Simulation summary

Within HSE06, ScMoN3 (#40) (+4.5% biaxial strain parallel to (100), zero out-of-plane strain) is found to have a calculated band gap of 1.66 eV. Within r²SCAN+SOC, Sc2HfNbO (P4/mmm) is found to have a calculated band gap of 0.00 eV. TiSn2S6 (C2/m) was studied in HSE06+D3(BJ), where its calculated band gap equals 1.02 eV. TaNb6Pd (#139) was studied in AM05, where its calculated band gap equals 0.00 eV. LaC2 (#139) (fixed EuC2 cell) was studied in HISS, where its calculated band gap equals 0.00 eV. In experiments on unstrained LaC2 (tI6 (CaC2 type), I4/mmm), the band gap is 0 eV (a metal, no gap). Within PBEsol, In4AlP4As (#44) ((010) in-plane biaxial strain of +3%) is found to have a calculated band gap of 0.34 eV. Within HSE06, hexagonal GaN (+1.2% uniaxial strain parallel to [11-20]) is found to have a calculated band gap of 3.18 eV. When unstrained GaN (2H, P63mc) is measured, the band gap is 3.39 eV (300 K). Within r²SCAN+rVV10, IrRh3 (#221) is found to have a calculated band gap of 0.00 eV.